First-principles data

## Lu2ZrO5 (#2), no spin
r²SCAN results
D_calc: 8.25 g/cm³
cohesive energy per atom: 7.36 eV atom⁻¹

## VAs2O5 (#36)
r²SCAN+U results
D_calc: 3.98 g/cm³
energy above the convex hull of competing phases: 27 meV atom⁻¹

## ordered ScSn0.5Si0.5Se3 (#2)
r²SCAN+rVV10 results
D_calc: 4.65 g/cm³
energy above the convex hull of competing phases: 109 meV atom⁻¹
cohesive energy per atom: 4.42 eV atom⁻¹

## NaCoTaO4 (#60)
r²SCAN+U results
D_calc: 6.50 g/cm³
energy above the convex hull of competing phases: 66 meV atom⁻¹

## Cu2GaGe (P3m1), no spin
r²SCAN results
D_calc: 7.14 g/cm³
cohesive energy per atom: 3.65 eV atom⁻¹
density of states at the Fermi level: 0.208 per eV per atom

## Sc2SbTe5 (#156)
r²SCAN+rVV10 results
D_calc: 5.68 g/cm³
energy above the convex hull of competing phases: 76 meV atom⁻¹
cohesive energy per atom: 3.83 eV atom⁻¹
density of states at the Fermi level: 0.29 per eV per atom

## Fe3Ti2N3 (I4/mmm)
r²SCAN results
D_calc: 6.21 g/cm³
energy above the convex hull of competing phases: 153 meV atom⁻¹
cohesive energy per atom: 5.60 eV atom⁻¹
density of states at the Fermi level: 0.58 per eV per atom

## FePdSnGeS4 (Pca21)
r²SCAN+rVV10 results
D_calc: 5.64 g/cm³
energy above the convex hull of competing phases: 66 meV atom⁻¹
cohesive energy per atom: 4.12 eV atom⁻¹

## YCo2GaO5 (#194)
r²SCAN results
D_calc: 5.39 g/cm³
energy above the convex hull of competing phases: 85 meV atom⁻¹
cohesive energy per atom: 5.53 eV atom⁻¹

## TiRuTeO7 (#19)
r²SCAN+rVV10 results
D_calc: 5.92 g/cm³
energy above the convex hull of competing phases: 10 meV atom⁻¹
cohesive energy per atom: 5.19 eV atom⁻¹

## LaHfSbO5 (#81)
r²SCAN+rVV10 results
D_calc: 7.48 g/cm³
energy above the convex hull of competing phases: 54 meV atom⁻¹
cohesive energy per atom: 6.59 eV atom⁻¹

## CuNi4O5 (C2/m)
r²SCAN+U results
D_calc: 6.81 g/cm³
energy above the convex hull of competing phases: 53 meV atom⁻¹

## SrCuS2O6 (#2)
r²SCAN results
D_calc: 3.73 g/cm³
energy above the convex hull of competing phases: 70 meV atom⁻¹
cohesive energy per atom: 4.64 eV atom⁻¹

## Ni2CuC2 (P-3m1)
r²SCAN results
D_calc: 6.48 g/cm³
energy above the convex hull of competing phases: 55 meV atom⁻¹
cohesive energy per atom: 5.63 eV atom⁻¹
density of states at the Fermi level: 0.52 per eV per atom

## Mn2GeO5 (#15)
r²SCAN+U results
D_calc: 4.60 g/cm³
energy above the convex hull of competing phases: 61 meV atom⁻¹

## Ca3WInAs5 (#1)
r²SCAN results
D_calc: 5.25 g/cm³
energy above the convex hull of competing phases: 119 meV atom⁻¹
cohesive energy per atom: 3.86 eV atom⁻¹
density of states at the Fermi level: 0.13 per eV per atom